Calculated properties

* trigonal TaW3SSe7 (P3m1, #156): vdW-DF3-opt1 density of electronic states g(E) within roughly 0.4 eV on either side of the Fermi level 0.215 states/eV per atom
* CrB-type MnB, Be substituting for Mn (BeMn), 1 in 12: PBEsol density of electronic states g(E) within roughly 0.4 eV on either side of the Fermi level 0.663 states/eV per atom, spin polarization ratio near the Fermi energy 22.00 %, total spin moment per cell 15.39 Bohr magnetons, largest single-site spin moment (m_max) 1.695 Bohr magnetons
* orthorhombic Zr5Ti3N4 (Pmm2, #25), neutral O at an interstitial site (O_i), 36-atom cell: HSE06 density of electronic states g(E) within roughly 0.4 eV on either side of the Fermi level 0.359 states/eV per atom
* hexagonal Ti3Ir2Ge3 (P-62m, #189): r²SCAN+SOC (remark: doubtful: the average over energy may be far from the value at the Fermi level itself, and can even change the other way) density of electronic states g(E) within roughly 0.4 eV on either side of the Fermi level 0.582 states/eV per atom
* tetragonal CrRh8 (I4/mmm, #139): LDA density of electronic states g(E) within roughly 0.4 eV on either side of the Fermi level 1.096 states/eV per atom
* RuIr3 (P-6m2), Pt substituting for Ir (next to 12 Ir), 1 in 27: rVV10 density of electronic states g(E) within roughly 0.4 eV on either side of the Fermi level 1.052 states/eV per atom
* Hf2Zr2S5Te3, As substituting for S (AsS) (site 3 of 5) in a sheet, 1 in 15: HSE06 density of electronic states g(E) within roughly 0.4 eV on either side of the Fermi level 0.081 states/eV per atom
* orthorhombic Co2AgNi6Cu6 (Fmm2, #42): r2SCAN density of electronic states g(E) within roughly 0.4 eV on either side of the Fermi level 0.782 states/eV per atom, spin polarization ratio near the Fermi energy -61.07 %, largest single-site spin moment (m_max) 2.006 Bohr magnetons, energy of mixing ΔE_mix (reference states: CoNi2Cu2 and AgNi2Cu2, both in space group I4mm) 26.46 meV/atom
* trigonal Sn3Si5 (P3m1, #156): LAK (remark: doubtful) density of electronic states g(E) within roughly 0.4 eV on either side of the Fermi level 0.145 states/eV per atom
* tetragonal YbCuAs2 (P4/nmm, #129): PBEsol density of electronic states g(E) within roughly 0.4 eV on either side of the Fermi level 2.110 states/eV per atom
* W3ReSe8 (Imm2), P substituting for Se (site 4 of 4), 1 in 16: r²SCAN+rVV10 density of electronic states g(E) within roughly 0.4 eV on either side of the Fermi level 0.201 states/eV per atom
* tetragonal V7Pt (I4/mmm, #139), W substituting for vanadium (W_V) (next to 4 Pt and 10 V), 1 in 28: r2SCAN density of electronic states g(E) within roughly 0.4 eV on either side of the Fermi level 0.830 states/eV per atom
* cubic Fe3Ge (Fm-3m, #225), Mn substituting for Ge (MnGe), 1 in 8: PBEsol density of electronic states g(E) within roughly 0.4 eV on either side of the Fermi level 0.942 states/eV per atom, spin polarization ratio near the Fermi energy 6.41 %, total spin moment per cell 44.29 Bohr magnetons, largest single-site spin moment (m_max) 2.555 Bohr magnetons
* orthorhombic Sr2Pt4Zn3Ga (C222, #21): PBEsol density of electronic states g(E) within roughly 0.4 eV on either side of the Fermi level 0.333 states/eV per atom
* tetragonal Sc2HfIn (P4/mmm, #123), Zr substituting for Sc (ZrSc), 1 in 16: PBEsol density of electronic states g(E) within roughly 0.4 eV on either side of the Fermi level 0.986 states/eV per atom
* monoclinic SrPtPd2As (C2/m, #12), Ca substituting for Sr (CaSr), 1 in 6: OFR2 density of electronic states g(E) within roughly 0.4 eV on either side of the Fermi level 0.459 states/eV per atom
* hexagonal YNiZn4 (P-6m2, #187), Ga substituting for Zn (GaZn) (8-fold site), 4.17% Ga: r2SCAN density of electronic states g(E) within roughly 0.4 eV on either side of the Fermi level 0.493 states/eV per atom
* LaMo6Se8 (R-3), P substituting for Se (4-fold site), 1 in 16: r2SCAN density of electronic states g(E) within roughly 0.4 eV on either side of the Fermi level 0.354 states/eV per atom
* Ru4Rh (P-3m1), Pt substituting for Ru (site 1 of 4), 12.5% Pt: r2SCAN density of electronic states g(E) within roughly 0.4 eV on either side of the Fermi level 1.002 states/eV per atom
* As10Te3 (R-3m), neutral As-on-Te antisite (3-fold site), 52-atom cell: rVV10 density of electronic states g(E) within roughly 0.4 eV on either side of the Fermi level 0.203 states/eV per atom
* hexagonal Sr5InGa5 (P-6m2, #187), neutral native Ga interstitial (Ga_i), 33-atom cell: PBEsol density of electronic states g(E) within roughly 0.4 eV on either side of the Fermi level 0.482 states/eV per atom
* tetragonal La2Ag3InAl4 (P-4m2, #115), Zn substituting for Ag (ZnAg) (5-fold site), 1 in 12: N12 density of electronic states g(E) within roughly 0.4 eV on either side of the Fermi level 0.484 states/eV per atom
* monoclinic InAl2N2As (Cm, #8), S substituting for N (SN) (site 1 of 4), 1 in 12: r²SCAN+SOC density of electronic states g(E) within roughly 0.4 eV on either side of the Fermi level 0.077 states/eV per atom
* Mn5Si3-type Zr5Si3 (P6_3/mcm, #193), Cr substituting for Zr (CrZr) (8-fold site), 10% Cr: r2SCAN density of electronic states g(E) within roughly 0.4 eV on either side of the Fermi level 0.499 states/eV per atom